Computed values

Hf8Co2Pt (No. 12) was studied in DFT (r2SCAN), where its Hf 5d partial density of states at the Fermi level per eV per Hf atom equals 0.54, its Co 3d partial density of states at the Fermi level per eV per Co atom equals 0.25 and its Pt 5d partial density of states at the Fermi level per eV per Pt atom equals 0.35.